DFT results

LDA predicts that MnLi (Pm-3m) (remark: doubtful) has an electronic density of states near the Fermi level (within about 0.4 eV) of 1.153 states/eV per atom.

PBE+D3(BJ) gives NbW2ReSe8 (P3m1) (+1.5% shear strain between [11-20] and [1-100]) an electronic density of states near the Fermi level (within about 0.4 eV) of 0.383 states/eV per atom, a spin polarisation in the vicinity of the Fermi level of 11.24 %, a largest atomic spin magnetic moment of 0.458 μB, a strain energy of 0.739 meV/atom and a shear stress of 0.774 GPa.

LAK gives monoclinic Li1 Mn1 Se1 Te1 (Cm) (uniaxial strain ε = +3% along [100]) an electronic density of states near the Fermi level (within about 0.4 eV) of 0.133 states/eV per atom and a largest atomic spin magnetic moment of 4.196 μB.

PBE+D3(BJ) gives W3ReS2Se6 (P3m1) an electronic density of states near the Fermi level (within about 0.4 eV) of 0.242 states/eV per atom.

PBEsol predicts that monoclinic Fe1 S5 Th2 (C2/c) (ferromagnetic configuration) has an electronic density of states near the Fermi level (within about 0.4 eV) of 0.447 states/eV per atom, a spin polarisation in the vicinity of the Fermi level of -50.61 % and a largest atomic spin magnetic moment of 3.032 μB.

r2SCAN+SOC gives trigonal Al1 Mo2 N6 Zr3 (P3m1) an electronic density of states near the Fermi level (within about 0.4 eV) of 0.341 states/eV per atom.

PBEsol gives rhombohedral C1 Hf7 N6 (R-3m) (biaxially strained by -1% in the (0001) plane) an electronic density of states near the Fermi level (within about 0.4 eV) of 0.274 states/eV per atom, a strain energy of 3.504 meV/atom and a mean in-plane stress σ∥ (positive = tensile) of -5.018 GPa.

PBEsol gives monoclinic Pd3 Pt5 Si8 (Pm) (uniaxial strain ε = -1% along [001]) an electronic density of states near the Fermi level (within about 0.4 eV) of 0.249 states/eV per atom, a strain energy of 0.760 meV/atom and a σ (uniaxial, tension positive) of -1.801 GPa.

PBE gives NbWMo2Se8 (P3m1) (at 6 GPa) (remark: doubtful) an electronic density of states near the Fermi level (within about 0.4 eV) of 0.211 states/eV per atom.

PBEsol predicts that Li3Ni3AgO8 (R-3m) has an electronic density of states near the Fermi level (within about 0.4 eV) of 0.508 states/eV per atom, a spin polarisation in the vicinity of the Fermi level of 47.06 % and a largest atomic spin magnetic moment of 0.576 μB.

r²SCAN predicts that monoclinic C1 Si7 (C2/m) (biaxially strained by +2.25% in the (001) plane) has an electronic density of states near the Fermi level (within about 0.4 eV) of 0.065 states/eV per atom, a strain energy of 12.90 meV/atom and a mean in-plane stress σ∥ (positive = tensile) of 5.120 GPa.

SCAN predicts that orthorhombic Sb (Cmce) has an electronic density of states near the Fermi level (within about 0.4 eV) of 0.254 states/eV per atom.

PBE gives orthorhombic B2 C3 O3 Zn6 (Pmm2) (3 GPa) an electronic density of states near the Fermi level (within about 0.4 eV) of 0.183 states/eV per atom.

LDA predicts that trigonal Ga3 N2 P1 (P3m1) has an electronic density of states near the Fermi level (within about 0.4 eV) of 0.063 states/eV per atom.

PBE predicts that tetragonal Al5 V2 (P4/mbm) has an electronic density of states near the Fermi level (within about 0.4 eV) of 0.593 states/eV per atom.

PBE predicts that NiAs-type CrSb (P63/mmc) (non-spin-polarized) has an electronic density of states near the Fermi level (within about 0.4 eV) of 1.216 states/eV per atom.

r²SCAN gives monoclinic C2 Ge4 Pb1 Si5 (Cm) (biaxially strained by +1.5% in the (001) plane) an electronic density of states near the Fermi level (within about 0.4 eV) of 0.091 states/eV per atom, a strain energy of 5.280 meV/atom and a mean in-plane stress σ∥ (positive = tensile) of 3.016 GPa.

PBE+D3(BJ) gives trigonal As1 B4 Ga2 N5 (P3m1) (0.5 GPa) an electronic density of states near the Fermi level (within about 0.4 eV) of 0.186 states/eV per atom.

PBEsol predicts that trigonal N12 Nb5 Ta5 (P321) (in the unit cell of Ta5V5N12) has an electronic density of states near the Fermi level (within about 0.4 eV) of 0.260 states/eV per atom.

PBEsol gives orthorhombic Co1 Mn1 Ni2 (Pmmm) an electronic density of states near the Fermi level (within about 0.4 eV) of 1.273 states/eV per atom and a largest atomic spin magnetic moment of 2.735 μB.

PBE predicts that orthorhombic Ir1 Si2 Tb1 (Immm) (remark: doubtful) has an electronic density of states near the Fermi level (within about 0.4 eV) of 1.356 states/eV per atom and a spin polarisation in the vicinity of the Fermi level of -72.38 %.

PBE predicts that HfTaSi (Pnma) has an electronic density of states near the Fermi level (within about 0.4 eV) of 0.511 states/eV per atom.

LDA gives orthorhombic Cu2 Mn1 (Pnma) (uniaxial strain ε = +4.5% along [100]) an electronic density of states near the Fermi level (within about 0.4 eV) of 0.738 states/eV per atom and a largest atomic spin magnetic moment of 3.079 μB.

revTPSS predicts that orthorhombic Hf2 O8 Ta1 Zr1 (Pmm2) (biaxially strained by +1% in the (001) plane) (remark: doubtful) has an electronic density of states near the Fermi level (within about 0.4 eV) of 0.281 states/eV per atom.